First-principles data

PBE+D4 gives B2 potassium iodide(1 1 0) (slab thickness = 12.3 Å) an ionization energy of 5.0 eV. In experiments on KI (Fm-3m), the ionisation energy is 7.19 eV (photoelectric threshold).

HSE06@PBE predicts that a (11-20) film of YAlO3 (about 11 Å thick, with S for the outermost O) has a calculated band gap of 4.6 eV.

PBE predicts that the (101) surface of LaCo2Ge2 (I4/mmm) (11.4 Å film) has a work function of 4.4 eV.

PBE gives NiSeS (P2$_1$/c) a volume of 16 Å³/atom.

LDA predicts that Ni$_2$Cu$_2$N (P4/mmm) has a largest spin moment on one atom of 0.000 μB.

HSE06 predicts that InGaAsP (I2$_1$2$_1$2$_1$) has a calculated band gap of 1.3 eV.

PBEsol predicts that GaBAl$_2$As$_2$Sb$_2$ (Cm) has a highest zone-centre vibration of the computed cell of 578.1 cm⁻¹ and an energy of mixing from GaAlAsSb and BAlAsSb in the Cm structure of -29.07 meV/atom.

PET-MAD-S 1.6 (machine-learned potential) gives Cd2HgSeTe2 (P3m1) a volume of 33 Å³/atom.

PBE gives the (1 1 0) surface plane of sinoite (disilicon dinitride oxide) (slab thickness = 14.1 Å) an ionization energy of 6.8 eV.

PBEsol predicts that In$_2$GaAs$_2$Sb(11-20) (P3m1) (slab thickness = 4.3 Å) has an electron affinity of 3.7 eV.

LAK predicts that rock salt tin(II) selenide(1 1 0) (slab thickness = 10.5 Å) (remark: doubtful: it includes the strain energy of another functional's geometry) has a surface energy of 0.2 J/m2.

GFN1-xTB (tight binding) predicts that neutral interstitial germanium in Si$_6$C$_5$Ge (Pmm2) (calculated in a cell of 48 atoms) has a density of states within about 0.4 eV of the Fermi level of 0.081 states/eV per atom.

PET-OMat-S+D3(BJ) (machine-learned potential) gives Se substituting for Cl (site 2 of 3) in Na4AgCl5 (Immm) (1 in 15) a substitution energy of 2.7 eV.

PBE predicts that K$_4$OI$_2$(1 0 0) (I4/mmm) (slab thickness = 10.7 Å) has a surface energy of 0.2 J/m2.

r²SCAN gives a carbon-for-nitrogen substitution (site 2 of 4) in TiMo$_7$N$_8$ (P3m1) (sublattice concentration 1/16) a substitution energy of 1.0 eV.

PW91 gives ellisite (Tl$_3$AsS$_3$) (remark: doubtful: it includes the strain energy of another functional's geometry) an energy of formation of -0.3 eV/atom.

PET-OMat-S (machine-learned potential) predicts that Al$_2$InAs$_3$ (Cmc2$_1$) has an energy of formation of -0.4 eV/atom.

PBE gives zirconium mononitride (P6$_3$/mmc) a density of states within about 0.4 eV of the Fermi level of 0.371 states/eV per atom.

MACE-MPA-0 (machine-learned potential) gives Si substituting for N in wurtzite InN (P63mc) (1 in 18) a substitution energy of 2.0 eV.

PET-MAD-S 1.6 (machine-learned potential) gives Al$_2$Ga$_4$P$_3$As$_3$ (P1) a longitudinal speed of sound in a polycrystal of 5.582 km/s, a transverse speed of sound in a polycrystal of 3.237 km/s and an elastic Debye temperature of 384.1 K.

PBE gives VCoSi(1 0 0) (Pnma) (slab thickness = 8.9 Å) a surface energy of 3.1 J/m2.

PET-MAD-S 1.6 (machine-learned potential) gives ordered In$_{0.75}$Ga$_{0.25}$N (P-43m) a highest zone-centre vibration of the computed cell of 615.8 cm⁻¹ and an energy of mixing from GaN and InN in the F-43m structure of 31.50 meV/atom.

PBEsol gives HfTiGe$_2$Si$_2$(1 1 0) (F222) (slab thickness = 4.3 Å) a density of states within about 0.2 eV of the Fermi level of 0.641 states/eV per atom.

PBE+D3 gives a (10-10) thin film of AuCuSn$_2$ (ca. 8 Å thick, outermost tin exchanged for silver) a work function of 4.3 eV.

PBE gives a 2D sheet of hafnium disulphide an electron affinity of 5.1 eV.

r²SCAN+D3(BJ) gives AgGaOS (Pmm2) (remark: doubtful) a density of states within about 0.4 eV of the Fermi level of 0.075 states/eV per atom.

HSE06 predicts that GST-225(0 1 0) (Cm) (slab thickness = 6.1 Å) has an electron affinity of 3.8 eV.

HSE06@PBE gives MgCdS2 (P3m1) a calculated widest gap near the Fermi level of 2.915 eV and a calculated gap between filled and empty levels of 2.915 eV.

PBEsol predicts that the neutral scandium vacancy (site 2 of 2) in Sc$_2$InGaO$_6$ (R3) (40-atom cell, chemical potentials of the pure elements) has a defect formation energy of 13.5 eV.

PBE gives P substituting for Ge (site 2 of 3) in Ge3Si7 (R3m) (1 in 9) a substitution energy of 0.3 eV.

PBE gives MgCd$_2$ZnS$_3$O (Pm) a mean electron mass of 0.18 m_e.

LDA gives HfZrSn$_2$S$_4$Se$_4$ (C2/m) (remark: doubtful: it includes the strain energy of another functional's geometry) an energy of formation of -0.9 eV/atom.